* β-GaAlO3 in C2/m, (100)-oriented surface, 5.9 Å film: vdW-DF electron affinity 3.99 eV